At the DFT (PBEsol) level, Ti4Fe (I4/m) shows a lowest optical-branch frequency at the BZ center (negative for an imaginary mode) of 93.11 cm^-1.
According to MACE-MPA-0 (machine-learned potential), ordered Ge0.75Si0.25 (R3m, no. 160) (-1% biaxial strain parallel to (0001)) has a strain-induced change in total energy of 2.443 meV atom⁻¹ and a mean in-plane normal stress in the tension-positive convention of -1.773 GPa.
At the HSE06+BSE level, NaRb2TlF6 (R-3) (-0.75% biaxial strain in the (0001) plane) shows an electron–hole binding energy of the lowest direct excitonic state of 2.035 eV, an EX (lowest bright state) of 4.091 eV and a BSE refractive index at 589 nm of 1.603.
According to DFT (r2SCAN), rock-salt ScSe (Fm-3m) has a density of states within about 0.2 eV of the Fermi energy of 0.604 states/eV per atom and a mean magnitude of the group velocity on the Fermi surface of 6.645 10⁵ m/s.
At the DFT (PBEsol) level, Hf2PtNiGe2 (P-4m2) shows a K0 of 159 GPa.
At the PET-OMat-S (machine-learned potential) level, TiIrAl2 (Cmmm) shows a volume of 15.1 A^3/atom.
At the DFT (r2SCAN) level, Si7C (I-42m, no. 121) (at p = 2.5 GPa) shows a lowest optical-branch frequency at the BZ center (negative for an imaginary mode) of 179.7 cm^-1, a mean κ_lat (T = 300 K) of 100.9 W/mK, a κ_lat ⊥ c at 300 K of 105.6 W/mK, a κL along the c axis at 300 K of 91.55 W/mK and an isotropic average of the lattice thermal conductivity tensor at 300 K in the absence of isotopic disorder of 106.7 W/mK.
At the AM05 level, TiSi3C4 (R3m, no. 160) (at p = 8 GPa) shows a calculated minimum direct band gap of 1.533 eV.
At the PET-OMat-S (machine-learned potential) level, ordered Rb0.5Na0.5MgP (P4mm, no. 99) shows a lowest optical-branch frequency at the BZ center (negative for an imaginary mode) of 72.53 cm^-1, a mean κ_lat (T = 300 K) of 1.313 W/mK, a κ_lat ⊥ c at 300 K of 1.732 W/mK, a κL along the c axis at 300 K of 0.473 W/mK and an isotropic average of the lattice thermal conductivity tensor at 300 K in the absence of isotopic disorder of 1.323 W/mK.
According to DFT (r2SCAN), Ruddlesden-Popper Zn2K3F7 (+1.6% biaxial strain parallel to (100)) has a static k value of 7.9.
At the DFT (LDA) level, Cs2SiCl5Br (I4mm, no. 107) (remark: doubtful) shows a hole effective mass (harmonic mean over directions) of 1.557 m_0.
At the SevenNet-l3i5 (machine-learned potential) level, Cs5HBr2F2 (C2/m, no. 12) (remark: doubtful: the cell and its end members may not have kept one structure) shows a Cs5HF4–Cs5HBr4 mixing energy (C2/m endmembers as reference) of 27.13 meV atom⁻¹.
At the GFN1-xTB (tight binding) level, MoTiS4 (Pm, no. 6) (remark: doubtful: it relaxed to a cell whose proportions differ from the given one's by over 8%) shows a density of states within about 0.4 eV of the Fermi energy of 0.691 states/eV per atom.
According to MS0, Hf4ZnC2P (P-6m2) has a volume of 15.5 A^3/atom.
According to DFT (PBEsol), Zn3BeTe4 (P-43m, no. 215) has a static k value of 10.7.
At the DFT (PBEsol) level, NiPtCu8 (P4/m) (+1.6% biaxial strain in the (001) plane) (remark: without LO-TO splitting) shows a highest-frequency Γ mode without LO–TO splitting of 256 cm^-1.
At the PBEsol+SOC level, MnCr2CuN (P4/mmm) (remark: doubtful) shows a net spin moment of 0.18 μB/atom.
At the hybrid DFT (HSE06) level, Si3C (P-4m2, no. 115) shows a density of states within about 0.2 eV of the Fermi energy of 0.065 states/eV per atom.
According to evGW@r²SCAN, Bi4Cu2Mg2Ba3 (P-3m1, no. 164) has a calculated band-gap energy of 0.35 eV.
At the DFT (r2SCAN) level, Ga4Cu3Ti (P4/mmm, no. 123) shows a ρ_calc of 7.735 g cm⁻³, an avg. NN distance rNN of 2.657 angstrom, a unit cell dimension a of 3.890 angstrom, a cell length c of 7.340 angstrom and a mean distance d_avg of the 12 nearest atoms from the Ga site of 2.700 angstrom.
At the RPA@r²SCAN level, Pt3Mo (R-3m, no. 166) shows an E_form of -0.16 eV/atom.
According to DFT (r2SCAN), AgTlGeBr6 (P312) has a calculated minimum direct band gap of 0.693 eV.
At the hybrid DFT (HSE06) level, PdNi5 (P-6m2) (remark: doubtful) shows an E_form of -0.04 eV/atom.
At the rVV10 level, In2GeSb2Te7 (P-3m1, no. 164) (remark: without LO-TO splitting) shows a highest-frequency Γ mode without LO–TO splitting of 158 cm^-1.